| formula | case | method | mixing energy relative to isostructural Ga8Se5S3 and Ga8Se5Te3 sheets [meV atom⁻¹] |
|---|---|---|---|
| ordered GaSe0.625Te0.125S0.25 | 2D form | MACE-MPA-0 (machine-learned potential) | 2.295 |